Simulation summary

At the DFT-r2SCAN level, the ScNi/ZnSe (001) metal-semiconductor junction shows an areal energy density of the interface of -0.80 J/m².
At the DFT-r2SCAN level, the Pt2Ge/H-terminated diamond (001) metal-semiconductor junction shows an areal energy density of the interface of 1.25 J/m².